1. KCd$_{13}$ in Fm$\bar{3}$c: revPBE (remark: doubtful: the k-mesh, or the interpolation on it, may be too coarse) D(E) averaged from about 0.4 eV below to about 0.4 eV above E$_F$ 0.231 states/eV per atom
2. BaPb in P2$_1$/m: GGA-PBEsol D(E) averaged from about 0.4 eV below to about 0.4 eV above E$_F$ 0.511 states/eV per atom